Calculations on Mg$_8$SeTe$_7$ (Pmm2) with PET-OMat-S (machine-learned potential) yield a G$_{VRH}$ of 12.07 GPa, a Young's modulus (Voigt–Reuss–Hill average) of 32.52 GPa, a ν$_H$ of 0.347, a polycrystalline P-wave velocity of 3.775 km s⁻¹, a polycrystalline transverse sound velocity of 1.828 km s⁻¹ and an elastic-constant Debye temperature T$_D$ of 189.7 K.
With HSE06, we obtain for Sn incorporated on the Si sublattice (8-fold site) in CaNi$_4$Si$_6$ (I-42m) (1/18 substitution) a D(E) averaged from about 0.4 eV below to about 0.4 eV above E$_F$ of 0.259 states/eV per atom.
With r²SCAN+SOC, we obtain for In$_3$AsS$_2$(100) surface (Immm) (d$_{slab}$ = 7.9 Å) (remark: doubtful) an electron work function of 4.60 eV.
With r²SCAN+SOC, we obtain for a neutral S vacancy in Pd$_5$S$_2$ (P-1) (28 atoms/cell) a D(E) averaged from about 0.4 eV below to about 0.4 eV above E$_F$ of 0.581 states/eV per atom.
With MGGAC, we obtain for Zr$_2$Co$_2$Sn(100) surface (P4/mbm) (d$_{slab}$ = 14.2 Å) a D(E) averaged from about 0.2 eV below to about 0.2 eV above E$_F$ of 0.693 states/eV per atom.
Calculations on a (001) film of CsLiPbSe2 (about 10 Å thick (on the ordered crystal's own axes), with Rb for the outermost Cs) with PBEsol yield a computed bandgap of 1.42 eV.
With PBEsol, we obtain for a (11-20)-cut slab of RbCrVCl$_6$ (thickness ~9 Å, I replacing the outermost Cl atoms) a maximum local spin moment of 3.438 μB.
With LDA, we obtain for ScInSe$_2$(11-20) surface (R-3m) (d$_{slab}$ = 7.7 Å) an ionization potential (IP) of 4.87 eV.
With r²SCAN, we obtain for In incorporated on the Ga sublattice in chalcopyrite silver gallium disulfide (with 25% indium) a computed widest band gap in the vicinity of the Fermi level of 1.347 eV and a computed HOMO-LUMO energy gap ΔE$_{HL}$ of 1.347 eV. When undoped AgGaS2 (I-42d) is measured, the band gap is 2.7 eV.
With PBEsol, we obtain for In incorporated on the Sn sublattice (next to 2 Si and 2 Sn) in Sn$_4$Ge$_3$Si$_9$ (Pm) (1/8 substitution) an energy of substitution of 0.39 eV.
Calculations on a (010)-oriented surface of gallium orthoniobate (GaNbO$_4$) (Pnc2) (d$_{slab}$ = 9.3 Å) with HSE06 yield a computed bandgap of 4.87 eV.
Calculations on a neutral In vacancy in Mg$_2$CuInSe$_4$ (Cm) (32-atom cell, chemical potentials of the pure elements) with PBEsol yield a formation energy of 2.94 eV.